Simulation summary

compound, case, method, remark, result
"SiMe3Cl adsorbed on bare tetragonal SrTiO3(001), TiO2-ended", "coverage 0.83 per nm², intact", r2SCAN+rVV10, "the real surface's reconstruction is left out; at best metastable, as a reacted form is lower in r2SCAN+rVV10", net Bader charge on the adsorbate 0.03 e; vacuum level shift on adsorption -0.64 eV
HfH(cyclo[CCHCHCHCH])Cp adsorbed on Hf/N-terminated HfN(100), -, rev-vdW-DF2, -, net Bader charge on the adsorbate -0.70 e; work function change on adsorption (one adsorbate per 1.54 nm²) 0.03 eV; highest harmonic wavenumber of the adsorbate 3163 cm-1
SiH2I_ad on the CoSi(100) facet terminated by both Co and Si in the presence of 20.5 preadsorbed cobalt atoms per nm², slab area 1.17 × 10⁻¹⁴ cm² per cell, rev-vdW-DF2, an adsorbed state may be short-lived, net Bader charge on the adsorbate -0.09 e; work function change on adsorption -0.19 eV; highest harmonic wavenumber of the adsorbate 1487 cm-1
Ru(cymene)(chd) adsorbed on Ru(0001) precovered with 7.5 O per nm², "1.59 nm² cell, chd: 1,3-cyclohexadiene, cymene: p-cymene", rev-vdW-DF2, "includes a transfer of charge that depends on the cell, and is probably overstated", net Bader charge on the adsorbate 0.57 e; work function change on adsorption -1.76 eV; highest harmonic wavenumber of the adsorbate 3106 cm-1